Simulation summary

We ran r²SCAN+rVV10 on rescaled r²SCAN geometries on Clᵢ in Mo₃Si (#223) (HCl and H₂ partial pressures of 1 bar each, compound formation neglected) (remark: not checked against measurements) and found that its log10 of the solubility in Cl atoms per host atom (100 °C) is -119.9, its log10 of the solubility in Cl atoms per host atom (400 °C) is -68.7 and its log10 of the solubility in Cl atoms per host atom (800 °C) is -44.8.
We ran r²SCAN+rVV10 on rescaled r²SCAN geometries on Cl at a vacancy trap site in Hf (#194) (vacancies in thermal equilibrium, Cl₂ partial pressure of 1 bar, neglecting compound formation) (remark: not checked against measurements) and found that its log10 of the solubility in Cl atoms per host atom (100 °C) is -11.8, its log10 of the solubility in Cl atoms per host atom (400 °C) is -8.2 and its log10 of the solubility in Cl atoms per host atom (800 °C) is -6.5.
We ran r2SCAN on Clᵢ in B₂Hf (#191) (HCl and H₂ partial pressures of 1 bar each, compound formation neglected) (remark: not checked against measurements) and found that its log10 of the solubility in Cl atoms per host atom (100 °C) is -185.6, its log10 of the solubility in Cl atoms per host atom (400 °C) is -105.3 and its log10 of the solubility in Cl atoms per host atom (800 °C) is -68.1.